## Ag in place of one Si atom in the top plane of the Si-terminated MnP-type RhSi(011) surface, axes b < a < c
r²SCAN+rVV10 on rescaled rev-vdW-DF2 geometries results
remark: the same calculation in rev-vdW-DF2 missed its lab check on pure metals
Ag_Si defect formation energy with chemical potentials from solid Ag and solid Si: 1.87 eV
impurity segregation energy, E(this site) − E(same site type 4.2 Å deep): -1.80 eV

## surface reaction MoCl5* + SiH3* ⟶ MoCl4* + SiH3Cl* on the Si-terminated tetragonal MoSi2(112) slab
optB88-vdW//rev-vdW-DF2 results
remark: the same calculation in rev-vdW-DF2 missed its lab check; only an estimate, as no saddle converged; further bonds break past the saddle
activation barrier with respect to the separately adsorbed reactants: 1.65 eV

## Ti(N(CH3)2)4 adsorbed on Si-terminated C54-TiSi2(111)
detailed balance with unit sticking on rev-vdW-DF2 results
remark: this method missed its lab check on binding energies
desorption rate constant at 200 °C, log10(k/s⁻¹): 4.2
desorption rate constant at 300 °C, log10(k/s⁻¹): 7.3
desorption rate constant at 400 °C, log10(k/s⁻¹): 9.5

## antimony-doped tetragonal Hf0.5Zr0.5O2 (space group P42/nmc) with Sb on 6.25% of its cation sites and compensating vacancies on 1.56% of its O sites, zero pressure, one Hf15Zr15Sb2O63 SQS
HSE06 on r²SCAN+rVV10 geometries results
remark: the same calculation in r2SCAN+rVV10 missed its lab check; the tetragonal cell is distorted, and is tetragonal only on average
energy referenced to the polar Pca21 structure: 15.9 meV per formula unit

## reaction Mo(CH3NCH2)(N(CH3)2)* → Mo(N(CH3)2)* + CH3NCH2* on Mo(321)
harmonic transition-state theory on r²SCAN+rVV10//rev-vdW-DF2 results
remark: the same calculation in rev-vdW-DF2 missed its lab check on barriers
log10 k_f(200 °C) in s⁻¹: 5.1
log10 k_f(300 °C) in s⁻¹: 6.6
log10 k_f(400 °C) in s⁻¹: 7.6
log10(k_rev/s⁻¹) at 300 °C, per site at unit coverages: 6.5

## dehydrated amorphous SiO2 with strained, exposed Si sites and 1.4 free OH/nm², surface Si atom (bonded to 4 O, and to C of the adsorbate; 1.5 Å below the adsorbate-free surface's top heavy atom) beside intact adsorbed 1,3-dimethylimidazol-2-ylidene, surface concentration Γ = 0.69 nm⁻²
PBEsol ΔSCF on r²SCAN+rVV10 geometries results
remark: its lab check passed, but had no case like this; one small patch, and a learned potential made the glass; the surface is metastable, as it has a lower form
Si 2p3/2 BE (vs. E_vac of the adsorbate-free surface, one-point calibration to experiment): 108.45 eV
ΔE_B(Si 2p3/2) relative to the substrate line: -0.12 eV

## low-density amorphous InGaZnO4 (5.53 g/cm³), O atom (neighbours Ga at 1.82 Å (which has 3 O), Zn at 1.91 Å (4 O), Zn at 1.91 Å (4 O); 3.28 Å from the defect) at an O vacancy (charge +1; the missing O was bonded to 1 Ga and 2 Zn; nearest metals Ga at 1.8 Å, Zn at 1.9 Å, Zn at 2.2 Å, Zn at 3.2 Å and Zn at 3.5 Å)
HSE06 on r²SCAN geometries results
remark: not checked against measurements; a learned potential made the glass; this form is never the stable one in HSE06
oxygen-17 isotropic hyperfine coupling (HFC): -75.0 MHz
¹⁷O hyperfine principal value (smallest in magnitude): -62.0 MHz
principal ¹⁷O HFCC (middle in magnitude): -63.0 MHz
principal ¹⁷O hyperfine coupling constant of largest magnitude: -100 MHz

## bond scission in a free V(NH2) molecule yielding V and NH2
B2GP-PLYP-D3(BJ)//ωB97X-D3(BJ) results
remark: not checked against measurements; a ground state's spin is unsure
bond strength (BDE, 0 K): 3.24 eV

## H-covered AlN(0001)-2×2 with N adatoms, reaction Mg(C5H5)2(g) + H* → MgC5H5* + C5H6(g) (exchange with a surface group; the molecule's C atom bonds to the surface group's H atom, and the rest of the molecule stays on the surface) at a surface N adatom, 1.00 nm² cell
r²SCAN+rVV10 results
remark: not checked against measurements; a higher saddle may lie on the way; the saddle covers only a later part of the step
ΔE‡ (from the start of the path): 1.23 eV
ΔE_TS with reactants at infinite separation as reference: 0.52 eV
reverse barrier from the adsorbed products: 0.57 eV
max(E_j − E_i) over all states i and later states j of the reaction path, including the desorbed state: 1.33 eV

## cadmium-doped tetragonal HfO2 (space group P42/nmc) with Cd on 3.12% of its cation sites and compensating vacancies on 1.56% of its O sites, zero pressure, one Hf31CdO63 SQS
DFT-r2SCAN results
remark: not checked against measurements; the tetragonal cell is distorted, and is tetragonal only on average; the cell is held, and may deform if free; the atoms moved further after the cell was relaxed, which leaves some stress
mean electronic dielectric constant: 4.69

## adsorbed SF6 on clean NiAl(110), coverage 1.08 per nm², reacted: split into SF3 (on Ni) and 3 × F (on Al), 3 S-F bonds opened
r²SCAN+rVV10 results
remark: this method missed its lab check; other products may be lower
energy of reactive adsorption from the gas phase, negative for exothermic adsorption: -4.29 eV

## unmodified α-Al2O3(0001) surface, etch step *Al + *OH + HF(g) → *Al-F + H2O(g) (HF turning OH into H2O; once the site has reacted with 1 HF), 1.37 nm² slab cell
RPBE//r²SCAN+rVV10 results
remark: not checked against measurements; a barrierless path may exist; a better way to the gas may need less; a higher saddle may lie on the way; a lower path may exist; a surface atom is also pulled from its site; the saddle covers only a later part of the step
largest cumulative energy rise from any state to a later one on the reaction and desorption pathway: 1.40 eV

## elementary step Al(C2H5)2Cl* → Al(C2H5)2* + Cl* at the Al/Rh-terminated (110) surface of RhAl
RPBE//rev-vdW-DF2 results
activation barrier relative to the adsorbed reactant: 0.09 eV
apparent activation energy relative to the gas-phase reactant: -0.36 eV

## 4H-SiC(0001) with a monolayer of H (one on each outermost Si atom), etch step (*C)3SiH + HF(g) → (*C)2SiHF + *CH (HF breaking the Si-C back bond), A_cell = 0.98 nm²
RPBE//r²SCAN+rVV10 results
remark: not checked against measurements; on the hexagonally stacked one of this polytype's two terraces
E_ads = E(surface + reactant) − E(surface) − E(reactant): 0.00 eV
ΔE (separated reactants → product): 1.06 eV

## (32-52) twin boundary of WC-structured TaN
DFT-r2SCAN results
remark: not checked against measurements
ideal fracture energy referenced to plain, relaxed crystal surfaces: 4.12 J m⁻²
work of separation of the perfect crystal along the grain boundary planes: 6.97 J m⁻²

## gas-phase reaction Si(OiPr)4 → Si(OH)(OiPr)3 + propene
r²SCAN-D4//PBE0-D3(BJ) results
remark: not checked against measurements
one-step activation enthalpy at 298 K: 229.2 kJ mol⁻¹